DFT results

In3GaP2As2 [P-4m2, no. 115]; DD-r2SCANH; calculated largest eigenvalue gap in the neighborhood of the Fermi level 1.040 eV; calculated E_gap (HOMO-LUMO) 1.040 eV
ZrNi3S3 [R-3, no. 148], Pd_Ni, 1 in 12; DFT (PBEsol) (remark: doubtful: the cells may be in different spin or electronic states, so their differences needn't come from the stated change); density of states N(E) averaged over approximately EF ± 0.4 eV 0.685 states/eV per atom; total magnetic moment per cell 0.025 Bohr magnetons; maximum atom-resolved spin moment 0.347 Bohr magnetons
FePdNi4 (100) surface [C2/m, no. 12], 7.5 Å film; DFT (PBEsol); density of states N(E) averaged over approximately EF ± 0.2 eV 1.153 states/eV per atom; electron spin polarization in an energy window around EF -70.67 %; maximum atom-resolved spin moment 2.829 Bohr magnetons
MgMnF4 [C2/c, no. 15]; DFT (PBEsol); compression modulus 84 GPa
Au3In3Sb [R-3, no. 148]; DFT (PBEsol); density of states N(E) averaged over approximately EF ± 0.4 eV 0.370 states/eV per atom
BaPtGa3 [C2/c, no. 15], Cd_Ga (5-fold site), 1 in 18; DFT (r2SCAN); density of states N(E) averaged over approximately EF ± 0.4 eV 0.441 states/eV per atom
ZrIrGa2 [Cmcm], neutral B interstitial, 32-atom cell, from the pure elements; r2SCAN+SOC (remark: doubtful); formation energy E_f 1.57 eV
MgHgTe2 (110) surface [I-42d, no. 122], 6.8 Å film; PET-OMAD-S (machine-learned potential); surface energy σ 0.26 J/m^2
Sc2C (discandium carbide) [P-3m1, no. 164], W_Sc, 1 in 18; hybrid DFT (HSE06); density of states N(E) averaged over approximately EF ± 0.4 eV 0.590 states/eV per atom
Mg2InBi [Pmmn, no. 59], Cd_In, 1 in 8; DFT (r2SCAN) (remark: doubtful); ΔE_sub 0.12 eV
In3Ga2N5 [I-4m2, no. 119]; mBEEF; calculated largest eigenvalue gap in the neighborhood of the Fermi level 0.420 eV; calculated E_gap (HOMO-LUMO) 0.420 eV
MgZnO2 (100) surface [P4/nmm, no. 129], 4.5 Å film; hybrid DFT (HSE06); surface energy σ 2.12 J/m^2
Ti3CrN4 (11-20) surface [R-3m, no. 166], 4.5 Å film; DFT (r2SCAN); net magnetization 0.56 μ_B/atom
ZnCdGe2O6 [R3, no. 146]; DFT (LDA) (remark: doubtful: it includes the strain energy of another functional's geometry); ZnGeO3–CdGeO3 mixing energy (R3c endmembers as reference) 21.77 meV atom⁻¹
Ba2Au4Sn3Sb [C222, no. 21], Ag_Au (site 1 of 3), 1 in 12; DFT (PBEsol); ΔE_sub 0.41 eV
rock-salt NbC [Fm-3m]; MS-B86bl; density of states N(E) averaged over approximately EF ± 0.4 eV 0.371 states/eV per atom
As2O3 (arsenic(III) oxide) [C2, no. 5], sheet, 3 layers; r2SCAN+D3(BJ); calculated min. direct gap 4.344 eV; vs experimental value: bulk As2O3 (monoclinic, P21/c): band gap 4.0 eV
Ti2V3Fe [R-3m, no. 166]; MACE-MPA-0 (machine-learned potential) (remark: doubtful: it relaxed to a cell whose proportions differ from the given one's by over 8%); shear modulus (VRH average) 56.02 GPa; polycrystalline Young's modulus (Hill) 149.6 GPa; elastic constant C11 213.1 GPa; elastic constant C12 106.1 GPa; elastic constant C13 126.0 GPa; elastic constant C33 219.1 GPa
In4Ga4P3As5 [P3m1, no. 156], Be_Ga (site 3 of 4), 1 in 12; DFT (r2SCAN); a-axis lattice constant 4.066 Å; c lattice constant 27.13 Å; average distance from the dopant site to its 4 nearest neighbors 2.319 Å; ΔV/V (per-atom volumes) -1.258 %
Pd3NiZn2 [Cmmm, no. 65]; HISS; net magnetization 0.17 μ_B/atom
Fe14CoGe [Cmmm, no. 65], neutral Co_Fe (site 1 of 6), 32-atom cell; DFT (PBEsol); mean outward relaxation of the nearest neighbours around the defect -0.002 Å; largest displacement of a host atom 0.004 Å
Sc4Ru2PdGa (11-20) surface [R-3m, no. 166], 11.4 Å film; vdW-DF3-opt1; density of states N(E) averaged over approximately EF ± 0.2 eV 0.656 states/eV per atom
RaSb2O6 [P-31m, no. 162]; DFT (r2SCAN); a-axis lattice constant 5.338 Å; c lattice constant 5.993 Å
Ni3In [Pm-3m], (311) surface, 6.7 Å film; DFT (r2SCAN); density of states N(E) averaged over approximately EF ± 0.2 eV 0.814 states/eV per atom; electron spin polarization in an energy window around EF -50.90 %; maximum atom-resolved spin moment 0.686 Bohr magnetons